First-principles data

a free-standing (101) film of 6 cation layers cut from polar orthorhombic (Pca21) ZrO2, polar axis c, with 1 × (OH⁻ added on the positive face and H⁺ added on the negative face) per 37 Å² cell by r2SCAN+rVV10 (remark: not checked against measurements) => spacing between cation layers 1 and 2 (counted from the polarization's positive face) 1.654 Å, spacing between cation layers 2 and 3 (counted from the polarization's positive face) 1.860 Å, spacing between cation layers 3 and 4 (counted from the polarization's positive face) 1.810 Å, spacing between cation layers 4 and 5 (counted from the polarization's positive face) 1.919 Å, spacing between cation layers 5 and 6 (counted from the polarization's positive face) 1.632 Å
substrate-free HfO₂ film with a thickness of 8 cation layers, cut parallel to the (011) plane of the polar Pca21 crystal, polar axis c, with 1 × (F⁻ added on the positive face and H⁺ added on the negative face) per 37 Å² cell by r2SCAN+rVV10 (remark: not checked against measurements) => spacing between cation layers 1 and 2 (counted from the polarization's positive face) 1.390 Å, spacing between cation layers 2 and 3 (counted from the polarization's positive face) 1.965 Å, spacing between cation layers 3 and 4 (counted from the polarization's positive face) 1.721 Å, spacing between cation layers 4 and 5 (counted from the polarization's positive face) 1.820 Å, spacing between cation layers 5 and 6 (counted from the polarization's positive face) 1.737 Å, spacing between cation layers 6 and 7 (counted from the polarization's positive face) 1.861 Å
a free-standing (011) film of 8 cation layers cut from polar orthorhombic (Pca21) Hf0.5Zr0.5O2, polar axis c, Hf and Zr in alternate planes, with 2 × (O replaced by 2 F) on each face per 37 Å² cell by r2SCAN+rVV10 (remark: not checked against measurements) => spacing between cation layers 1 and 2 (counted from the polarization's positive face) 1.667 Å, spacing between cation layers 2 and 3 (counted from the polarization's positive face) 1.845 Å, spacing between cation layers 3 and 4 (counted from the polarization's positive face) 1.778 Å, spacing between cation layers 4 and 5 (counted from the polarization's positive face) 1.821 Å, spacing between cation layers 5 and 6 (counted from the polarization's positive face) 1.776 Å, spacing between cation layers 6 and 7 (counted from the polarization's positive face) 1.801 Å